Task: estimate the HSE result for I substituting for Te (site 3 of 3) in CdZn3SeTe3 (space group R3m) (1 in 12) (remark: doubtful: it includes the strain energy of another functional's geometry).
Answer: ΔE_sub 1.60 eV

Task: estimate the r²SCAN result for tantalum-site zirconium in Nb₂TaGe₆ (space group No. 21) (1 out of 4).
Answer: ΔE_sub -0.98 eV